DFT results

Task: estimate the rev-vdW-DF2 result for RuO(C2H4)F3 on Ru(0001) (remark: this method missed its lab check).
Answer: reaction energy of formation from solid ruthenium and the gases CH4, HF, H2O and H2 1.42 eV

Task: estimate the RPBE//rev-vdW-DF2 result for CH3CH2C on Mo(110) (remark: the same calculation in rev-vdW-DF2 missed its lab check).
Answer: reaction energy of formation from gaseous CH4 and gaseous H2 2.16 eV

Task: estimate the r2SCAN result for Cl on O's site in amorphous InGaZnO4 of low density (4.75 g/cm³) (mean over sites, Fermi level at the conduction band minimum, against ½Cl2 and ½O2) (remark: a learned potential made the glass; not checked against measurements).
Answer: charged-state formation energy (q = +1) 1.35 eV